CaMg₃Ge₈ (R3̄m); DFT-r2SCAN; density of states within about 0.4 eV of the Fermi energy 0.183 states/eV per atom